According to r2SCAN meta-GGA, CaLaPt2Zn4 [Amm2] has a second-order elastic constant C44 of 25.8 GPa, a second-order elastic constant C55 of 22.6 GPa and a second-order elastic constant C66 of 47.3 GPa. At the r2SCAN meta-GGA level, orthorhombic Dy2ReB6 [Pbam] shows a second-order elastic constant C44 of 204 GPa, a second-order elastic constant C55 of 209 GPa and a second-order elastic constant C66 of 200 GPa. According to r2SCAN meta-GGA, MoMnRhSi [F-43m] has a second-order elastic constant C11 of 326 GPa, a second-order elastic constant C12 of 158 GPa and a second-order elastic constant C44 of 117 GPa. According to r2SCAN meta-GGA, tetragonal Ti8Si [I4/mmm] has a second-order elastic constant C11 of 196 GPa, a second-order elastic constant C12 of 71.6 GPa, a second-order elastic constant C13 of 98.8 GPa, a second-order elastic constant C33 of 163 GPa, a second-order elastic constant C44 of 70.0 GPa and a second-order elastic constant C66 of 31.5 GPa. According to r2SCAN meta-GGA, monoclinic Ca8RhIn2 [C2/m] has a second-order elastic constant C11 of 41.1 GPa, a second-order elastic constant C12 of 18.0 GPa, a second-order elastic constant C13 of 22.2 GPa, a second-order elastic constant C22 of 55.7 GPa, a second-order elastic constant C23 of 20.7 GPa and a second-order elastic constant C33 of 45.3 GPa. At the r2SCAN meta-GGA level, monoclinic AgAs2O6 [C2/m] (remark: elastically unstable) shows a second-order elastic constant C46 of 24.7 GPa. According to r2SCAN meta-GGA, orthorhombic Y4Ni3Al [Pmm2] has a second-order elastic constant C11 of 88.5 GPa, a second-order elastic constant C12 of 63.2 GPa, a second-order elastic constant C13 of 58.6 GPa, a second-order elastic constant C22 of 99.7 GPa, a second-order elastic constant C23 of 66.1 GPa and a second-order elastic constant C33 of 98.7 GPa. According to r2SCAN meta-GGA, tetragonal Pt6InAs [P4/mmm] has a second-order elastic constant C11 of 244 GPa, a second-order elastic constant C12 of 207 GPa, a second-order elastic constant C13 of 199 GPa, a second-order elastic constant C33 of 261 GPa, a second-order elastic constant C44 of 59.7 GPa and a second-order elastic constant C66 of 36.3 GPa. According to r2SCAN+rVV10, triclinic C24H24N2O8 [P-1] has a second-order elastic constant C44 of 3.9 GPa, a second-order elastic constant C55 of 5.4 GPa, a second-order elastic constant C66 of 4.1 GPa, a second-order elastic constant C14 of 0.1 GPa, a second-order elastic constant C15 of -4.4 GPa and a second-order elastic constant C16 of -2.6 GPa. According to r2SCAN+rVV10, tetragonal ordered AgGa0.5Al0.5Se2 [I-4] has a second-order elastic constant C11 of 80.3 GPa, a second-order elastic constant C12 of 54.6 GPa, a second-order elastic constant C13 of 52.6 GPa, a second-order elastic constant C33 of 66.3 GPa, a second-order elastic constant C44 of 15.4 GPa and a second-order elastic constant C66 of 26.1 GPa. At the r2SCAN meta-GGA level, Cs3Pb2(CO3)3I [C2/m] shows a second-order elastic constant C44 of 6.8 GPa, a second-order elastic constant C55 of 6.9 GPa, a second-order elastic constant C66 of 7.8 GPa, a second-order elastic constant C15 of 0.4 GPa, a second-order elastic constant C25 of -0.9 GPa and a second-order elastic constant C35 of -5.1 GPa. At the r2SCAN+U level, monoclinic Ni2Te3O8 [C2/c] shows a second-order elastic constant C11 of 108 GPa, a second-order elastic constant C12 of 26.9 GPa, a second-order elastic constant C13 of 36.4 GPa, a second-order elastic constant C22 of 118 GPa, a second-order elastic constant C23 of 21.1 GPa and a second-order elastic constant C33 of 121 GPa. At the r2SCAN meta-GGA level, tetragonal Zr3Au2Al [P4/mmm] shows a second-order elastic constant C11 of 146 GPa, a second-order elastic constant C12 of 111 GPa, a second-order elastic constant C13 of 110 GPa, a second-order elastic constant C33 of 198 GPa, a second-order elastic constant C44 of 81.5 GPa and a second-order elastic constant C66 of 42.0 GPa. At the r2SCAN meta-GGA level, AgSb2O6 [C2/m] (remark: elastically unstable) shows a second-order elastic constant C11 of 294 GPa, a second-order elastic constant C12 of 130 GPa, a second-order elastic constant C13 of 71.7 GPa, a second-order elastic constant C22 of 244 GPa, a second-order elastic constant C23 of 58.2 GPa and a second-order elastic constant C33 of 126 GPa. According to r2SCAN meta-GGA, tetragonal CoRhPt6 [P4/mmm] has a second-order elastic constant C11 of 335 GPa, a second-order elastic constant C12 of 205 GPa, a second-order elastic constant C13 of 199 GPa, a second-order elastic constant C33 of 339 GPa, a second-order elastic constant C44 of 120 GPa and a second-order elastic constant C66 of 124 GPa. According to r2SCAN meta-GGA, CrZr2Se4 [C2/m] has a second-order elastic constant C46 of 3.0 GPa. At the r2SCAN meta-GGA level, In2Ga3 [R-3m] shows a second-order elastic constant C11 of 58.6 GPa, a second-order elastic constant C12 of 44.0 GPa, a second-order elastic constant C13 of 45.9 GPa, a second-order elastic constant C33 of 52.1 GPa, a second-order elastic constant C44 of 1.8 GPa and a second-order elastic constant C14 of 1.0 GPa. According to r2SCAN+U, Y2V2O7 [P-1] has a second-order elastic constant C24 of 9.0 GPa, a second-order elastic constant C25 of 10.6 GPa, a second-order elastic constant C26 of 7.6 GPa, a second-order elastic constant C34 of 1.9 GPa, a second-order elastic constant C35 of -22.8 GPa and a second-order elastic constant C36 of -10.9 GPa. According to r2SCAN meta-GGA, trigonal YCu2ScO4 [P-3m1] has a second-order elastic constant C11 of 197 GPa, a second-order elastic constant C12 of 72.9 GPa, a second-order elastic constant C13 of 100 GPa, a second-order elastic constant C33 of 333 GPa, a second-order elastic constant C44 of 16.5 GPa and a second-order elastic constant C14 of -1.4 GPa. At the r2SCAN meta-GGA level, La8IrPd2 [C2/m] shows a second-order elastic constant C11 of 47.1 GPa, a second-order elastic constant C12 of 17.2 GPa, a second-order elastic constant C13 of 18.4 GPa, a second-order elastic constant C22 of 68.2 GPa, a second-order elastic constant C23 of 26.7 GPa and a second-order elastic constant C33 of 41.0 GPa. At the r2SCAN meta-GGA level, Sc2MgZrN [P4/mmm] shows a second-order elastic constant C11 of 193 GPa, a second-order elastic constant C12 of 60.2 GPa, a second-order elastic constant C13 of 58.5 GPa, a second-order elastic constant C33 of 245 GPa, a second-order elastic constant C44 of 84.9 GPa and a second-order elastic constant C66 of 87.9 GPa. At the r2SCAN meta-GGA level, monoclinic Sr3Zn4Ge2 [C2/m] shows a second-order elastic constant C11 of 79.6 GPa, a second-order elastic constant C12 of 28.3 GPa, a second-order elastic constant C13 of 24.9 GPa, a second-order elastic constant C22 of 109 GPa, a second-order elastic constant C23 of 25.2 GPa and a second-order elastic constant C33 of 92.1 GPa. At the r2SCAN+U level, tetragonal MnTi2O4 [I41/a] shows a second-order elastic constant C11 of 271 GPa, a second-order elastic constant C12 of 104 GPa, a second-order elastic constant C13 of 128 GPa, a second-order elastic constant C33 of 209 GPa, a second-order elastic constant C44 of 43.6 GPa and a second-order elastic constant C66 of 40.1 GPa. According to r2SCAN meta-GGA, tetragonal HfRhGa5 [P4/mmm] has a second-order elastic constant C11 of 200 GPa, a second-order elastic constant C12 of 56.2 GPa, a second-order elastic constant C13 of 93.7 GPa, a second-order elastic constant C33 of 208 GPa, a second-order elastic constant C44 of 51.0 GPa and a second-order elastic constant C66 of 33.5 GPa.